Computed values

compound, case, functional, remark, result
a-InGaZnO4 with OH coverage of 6.9 nm⁻², "N atom (bonded to 2 C and Hf; accepting an H bond from O; one of 2 alike) of intact adsorbed Hf(NMe2)4, 0.86 nm⁻² coverage", PBEsol ΔSCF on r2SCAN+rVV10 geometries, "its lab check passed, but had no case like this; one small patch, and a learned potential made the glass; the surface is metastable, as it has a lower form", "N 1s binding energy (referenced to the vacuum level of the adsorbate-free surface, calibrated to one measured line) 402.65 eV"
amorphous InGaZnO_x (In/Ga/Zn molar ratio 2/3/1), "In atom (bonded to 6 O at 2.03 to 2.62 Å), quenched structure 2, no defects", DFT (r2SCAN), "such values missed their lab check, which had only other elements; a learned potential made the glass", nuclear quadrupole interaction constant C_Q(¹¹⁵In) -261 MHz; EFG asymmetry parameter η 0.78
cuprite (red copper oxide), "H-H pair (H(i)–H(i)), charge 0, C1 symmetry, local vibrational mode: the 4th highest of 6 found about its light atoms, a bend or wag of H across its bond to O", DFT (r2SCAN), "the structure may be metastable in r2SCAN; the defect has a further local mode, which wasn't calculated", harmonic vibrational wavenumber 925 cm^-1; harmonic wavenumber after ¹⁶O → ¹⁸O isotopic substitution of one oxygen atom 0.98 Å from the defect's hydrogen 923 cm^-1
gas-phase dissociative electron attachment e⁻ + SiMe4 → SiMe3 + CH3⁻, -, ωB97M-V//ωB97X-D3(BJ), not checked against measurements, thermochemical threshold at 0 K 3.97 eV